Calculated properties

Compound	Symmetry	System	Method	Remark	Energy relative to the C2/m order with 33% unlike pairs [meV/atom]
Sc3In2Al3N8	Cm	Cm order with 50% unlike pairs	LDA	doubtful: it includes the strain energy of another functional's geometry	-0.101